Simulation summary

TlNbV2O8 in Pc, monoclinic (wavelength: 1064) was studied in at 1064 nm, r²SCAN carried to HSE06's gap by Miller's rule, where its phase-matched effective d at 1064 nm in the best direction equals 6.46 pm/V, its phase-matched d²/n³ at 1064 nm equals 4.84 pm²/V², its powder's d at 1064 nm equals 7.96 pm/V and its largest d for like polarisations at 1064 nm equals 10.44 pm/V.
PbB2O3F2 in P31m, trigonal (wavelength: 1064) was studied in at 1064 nm, r²SCAN carried to HSE06's gap by Miller's rule, where its phase-matched effective d at 1064 nm in the best direction equals 0.00 pm/V, its phase-matched d²/n³ at 1064 nm equals 0.00 pm²/V², its powder's d at 1064 nm equals 1.47 pm/V and its largest d for like polarisations at 1064 nm equals 1.80 pm/V.
Within at 1064 nm, r²SCAN carried to HSE06's gap by Miller's rule, SrTa2V2O11 in Cm, monoclinic (wavelength: 1064) is found to have a phase-matched effective d at 1064 nm in the best direction of 1.15 pm/V, a phase-matched d²/n³ at 1064 nm of 0.17 pm²/V², a powder's d at 1064 nm of 1.69 pm/V and a largest d for like polarisations at 1064 nm of 3.33 pm/V.
Within at 1064 nm, r²SCAN carried to HSE06's gap by Miller's rule, GaSbO4 in Pnc2, orthorhombic (wavelength: 1064) is found to have a phase-matched effective d at 1064 nm in the best direction of 0.00 pm/V, a phase-matched d²/n³ at 1064 nm of 0.00 pm²/V², a powder's d at 1064 nm of 0.97 pm/V and a largest d for like polarisations at 1064 nm of 2.07 pm/V.
Within at 1064 nm, r²SCAN carried to HSE06's gap by Miller's rule, BN in P-6m2, hexagonal (wavelength: 1064) is found to have a phase-matched effective d at 1064 nm in the best direction of 10.81 pm/V, a phase-matched d²/n³ at 1064 nm of 14.198 pm²/V², a powder's d at 1064 nm of 8.24 pm/V and a largest d for like polarisations at 1064 nm of 11.94 pm/V.
TlVO2(TeO3) in Pna21, orthorhombic (wavelength: 1064) was studied in at 1064 nm, r²SCAN carried to HSE06's gap by Miller's rule, where its phase-matched effective d at 1064 nm in the best direction equals 0.00 pm/V, its phase-matched d²/n³ at 1064 nm equals 0.00 pm²/V², its powder's d at 1064 nm equals 3.21 pm/V and its largest d for like polarisations at 1064 nm equals 5.37 pm/V.
Within at 1064 nm, r²SCAN carried to HSE06's gap by Miller's rule, Li2Al2SiS6 in Cc (wavelength: 1064) is found to have a phase-matched effective d at 1064 nm in the best direction of 1.94 pm/V, a phase-matched d²/n³ at 1064 nm of 0.46 pm²/V², a powder's d at 1064 nm of 2.48 pm/V and a largest d for like polarisations at 1064 nm of 3.86 pm/V.
Within at 1064 nm, r²SCAN carried to HSE06's gap by Miller's rule, Sr2H2(BH4)Br in R3m, rhombohedral (wavelength: 1064) is found to have a phase-matched effective d at 1064 nm in the best direction of 1.17 pm/V, a phase-matched d²/n³ at 1064 nm of 0.273 pm²/V², a powder's d at 1064 nm of 1.08 pm/V and a largest d for like polarisations at 1064 nm of 1.72 pm/V.
K2TeO3 in P63 (wavelength: 1064) was studied in at 1064 nm, r²SCAN carried to HSE06's gap by Miller's rule, where its phase-matched effective d at 1064 nm in the best direction equals 1.16 pm/V, its phase-matched d²/n³ at 1064 nm equals 0.304 pm²/V², its powder's d at 1064 nm equals 2.06 pm/V and its largest d for like polarisations at 1064 nm equals 2.94 pm/V.